According to PBEsol+DMFT, GaVO3 [P63/mmc] has a calculated band gap of 1.39 eV.

At the GW (G₀W₀@PBE) level, GaScN2 [P3m1] (3 GPa) shows a calculated band gap of 3.19 eV.

At the PBEsol+DMFT level, Pd4SrO8 [R-3m] shows a calculated band gap of 0.70 eV.

According to HSE06+D3, SbAlBr6 [C2/m] has a calculated band gap of 3.71 eV.

According to optB88-vdW, Nb3TaAs2P2 [Cm] (under biaxial strain of +2.25% in the (001) plane, other dimensions fixed) has a calculated band gap of 0.00 eV.

According to MS0, Al3Zn3Hf2 [Pmmm] has a calculated band gap of 0.00 eV.

According to DFT (PBEsol), NiSrP6 [C2/m] (same cell size and shape as SrPdP6) has a calculated band gap of 0.00 eV.

At the AM05 level, Ir7Mo [P-6m2] (same cell size and shape as MoCo7) shows a calculated band gap of 0.00 eV.

According to HSE06+SOC, WRb2Br6 [Fm-3m] (same cell size and shape as Rb2UBr6) has a calculated band gap of 0.00 eV.

At the DFT (PBEsol) level, In3AgNi8 [P-6m2] shows a calculated band gap of 0.00 eV.

According to DFT (PBEsol), SnIn2BaO6 [R-3] (same cell size and shape as SrIn2SnO6) has a calculated band gap of 2.56 eV.

According to HSE06+D3, InSb3S2Te4 [Pm] ((001) biaxial strain, ε = +1%) has a calculated band gap of 0.63 eV.

At the PBEsol+D3 level, PS3F [Pc] ((100) biaxial strain, ε = +2.4%) shows a calculated band gap of 2.17 eV.

At the HSE06 hybrid DFT level, Nb7Ta2 [C2/m] shows a calculated band gap of 0.00 eV.

According to HSE06 hybrid DFT, Ge6S3Se2Te [Cm] ((001) biaxial strain, ε = -2.4%) (remark: doubtful: the gap is so narrow that the bands may be crossed or inverted) has a calculated band gap of 0.12 eV.

According to r2SCAN+D3(BJ)-ATM, CIn4Cl6O [R3m] (at 1 GPa) has a calculated band gap of 2.29 eV.